1. NaO (sodium peroxide) (Immm), (100) surface, 12.5 Å slab: GGA-PBEsol ionization potential (IP) 3.08 eV